{"compound": "CdBr2", "system": "sheet", "method": "DFT (LDA)", "computed smallest valence-to-conduction band gap at the same k-point [eV]": 3.004}